First-principles data

At the PBEsol on HSE06 geometries level, the V(O)-Y(Hf) complex in monoclinic HfO2 (space group P2_1/c) (charge 0, spin 1/2, on the O site with 3 Hf at a mean 2.08 Å, about C1 symmetry, nucleus: O with 3 Hf at 2.10 to 2.26 Å and 1 Y at 2.29 Å, 4.5 Å from the atom with the most spin) shows an isotropic ¹⁷O hyperfine coupling a of -6.42 MHz, an axial ¹⁷O hyperfine coupling b (A∥ = a + 2b) of -2.94 MHz, a quadrupole coupling eQVzz/h of ¹⁷O of 1.58 MHz and a net spin on the atom (in its Voronoi cell) of 0.045 electrons.
At the PBEsol on HSE06 geometries level, P on Si's site next to interstitial H in alpha-quartz SiO2 (space group P3221) (charge -1, spin 1/2, about C1 symmetry, nucleus: O with 2 Si at 1.61 Å, 3.78 Å from the atom with the most spin) (remark: this charge is never the stable one) shows an isotropic ¹⁷O hyperfine coupling a of -7.93 MHz, an axial ¹⁷O hyperfine coupling b (A∥ = a + 2b) of -0.53 MHz, a quadrupole coupling eQVzz/h of ¹⁷O of -5.19 MHz and a net spin on the atom (in its Voronoi cell) of 0.016 electrons.
According to DD-PBE0 on HSE06 geometries, a V(Al) center in θ-Al2O3 (space group C2/m) (charge +2, spin 3/2, on the Al site with 4 O at a mean 1.77 Å, about C1 symmetry, nucleus: O with 2 Al at 1.90 Å, with the most spin) (remark: a lower, rearranged state exists; the state is in doubt; the ground state is unsure) has an isotropic ¹⁷O hyperfine coupling a of -17.0 MHz, an axial ¹⁷O hyperfine coupling b (A∥ = a + 2b) of -45.1 MHz, a quadrupole coupling eQVzz/h of ¹⁷O of -16.0 MHz and a net spin on the atom (in its Voronoi cell) of 0.930 electrons.